First-principles data

Crystal, System, Theory, Remark, BDE at 0 K [eV]
dissociation of CH2FCH2 into C2H3F and H in the gas phase, parent molecule: 2-fluoroethyl radical, CCSD(T)//ωB97X-D3(BJ), not checked against measurements, 1.35
the gas-phase dissociation InCl2(PH3) → InCl(PH3) + Cl, -, B2GP-PLYP-D3(BJ)//ωB97X-D3(BJ), not checked against measurements, 2.02
dissociation of AlBrI into AlBr and I in the gas phase, -, r2SCAN-D4//ωB97X-D3(BJ), not checked against measurements, 1.93
the gas-phase dissociation FeBr → Fe + Br, -, B2GP-PLYP-D3(BJ)//ωB97X-D3(BJ), "not checked against measurements; includes a large, rough spin-orbit shift; a ground state's spin is unsure", 2.81
gas-phase dissociation Ru(CO)3(thf) → Ru(CO)3 + THF, thf: tetrahydrofuran, ωB97M-V//ωB97X-D3(BJ), not checked against measurements, 1.22
gas-phase dissociation Rh(iPr-amd)(CO) → Rh(CO) + iPr-amd, "iPr-amd: N,N'-diisopropylacetamidinato", PBE0-D3(BJ)//ωB97X-D3(BJ), not checked against measurements, 3.22
the gas-phase dissociation SiH3(nPr) → SiH3 + nPr, -, CCSD(T)//ωB97X-D3(BJ), not checked against measurements, 3.60
dissociation of LaOCl into LaO and Cl in the gas phase, -, PBE0-D3(BJ)//ωB97X-D3(BJ), not checked against measurements, 4.88
gas-phase dissociation FeCpH(CO)2 → FeCpH(CO) + CO, -, PBE0-D3(BJ)//ωB97X-D3(BJ), not checked against measurements, 1.71
dissociation of WF3Cl3 into WF3Cl2 and Cl in the gas phase, -, ωB97M-V//ωB97X-D3(BJ), not checked against measurements, 2.45
dissociation of gaseous SnF2(OH) into SnF2 and OH, -, CCSD(T)//ωB97X-D3(BJ), not checked against measurements, 1.58
dissociation of AlCl(NCO) into Al(NCO) and Cl in the gas phase, -, ωB97M-V//ωB97X-D3(BJ), not checked against measurements, 2.90